crystal, symmetry, system, theory, energy of formation [eV]
Au₆CaGe₂, P4/mmm, "V_Au⁰ (14-fold site), 36-atom supercell, referenced to the pure elements", SevenNet-l3i5 (machine-learned potential), 0.40
La₃S₈Y₅, R-3m, "Hᵢ⁰, 32-atom supercell, referenced to the pure elements", SevenNet-l3i5 (machine-learned potential), -0.30
B₅H₃O₁₁Sr₂, C2, "V_O⁰ (site 6 of 6), 42-atom supercell, referenced to the pure elements", HSE06, 6.40
Mg₉Pd₃Sr, P-1, "V_Mg⁰ (next to 7 Mg and 3 Pd), 26-atom supercell, referenced to the pure elements", PBEsol, 1.11